First-principles data

We ran DFT (PBEsol) on SrCoSi (P4/nmm) and found that its bulk resistivity at room temperature is 19 μΩ cm.

We ran DFT (PBEsol) on Ti2SiAs3 (P-4m2) and found that its bulk resistivity at room temperature is 32 μΩ cm.

We ran DFT (r2SCAN) on Li$_2$PdGe (F-43m) and found that its bulk resistivity at room temperature is 11 μΩ cm.

We ran DFT (r2SCAN) on Ba$_3$Al$_2$Ge$_2$ (Immm) and found that its bulk resistivity at room temperature is 101 μΩ cm.

When AlZr$_2$SiTe$_2$ (P-4m2) is calculated with DFT (r2SCAN), the bulk resistivity at room temperature is 27 μΩ cm.

We ran DFT (PBEsol) on Na$_2$Tl (Cmcm) and found that its bulk resistivity at room temperature is 35 μΩ cm.

When PdCd (P4/mmm) is calculated with DFT (PBEsol), the bulk resistivity at room temperature is 3 μΩ cm.

We ran DFT (r2SCAN) on Hf2TcOs (Fm-3m) and found that its bulk resistivity at room temperature is 9 μΩ cm.

We ran DFT (PBEsol) on Y$_3$InO (Pm-3m) and found that its bulk resistivity at room temperature is 24 μΩ cm.

We ran DFT (PBEsol) on BaZnSi (P6$_3$/mmc) and found that its bulk resistivity at room temperature is 68 μΩ cm.

We ran DFT (r2SCAN) on CsSrAu$_2$Sb$_2$ (P-3m1) and found that its bulk resistivity at room temperature is 23 μΩ cm.

When TiNb$_2$ (P-3m1) is calculated with DFT (r2SCAN), the bulk resistivity at room temperature is 55 μΩ cm.

We ran DFT (r2SCAN) on NaNbWB$_6$ (R3m) and found that its bulk resistivity at room temperature is 16 μΩ cm.

When anti-rutile Ti$_2$N is calculated with DFT (PBEsol), the bulk resistivity at room temperature is 20 μΩ cm.

When Sr$_2$Zn$_2$I (P6$_3$/mmc) is calculated with DFT (PBEsol), the bulk resistivity at room temperature is 32 μΩ cm.

When Mg2Cu2GeSi (P4mm) is calculated with DFT (r2SCAN), the bulk resistivity at room temperature is 8 μΩ cm.

When ScVB$_4$ (P6/mmm) is calculated with DFT (r2SCAN), the bulk resistivity at room temperature is 11 μΩ cm.